* rhombohedral ordered Sn2.5Ge0.5C2 (R3m), +1.5% (0001) biaxial strain: rev-vdW-DF2 cell parameter a 3.725 Å, unit-cell edge length c 46.58 Å, density ρ 6.355 g/cm³, mean nearest-neighbour (NN) spacing 2.244 Å, shortest Ge–neighbor distance in the first coordination shell 2.526 Å, longest Ge–neighbour distance in the first coordination sphere 2.654 Å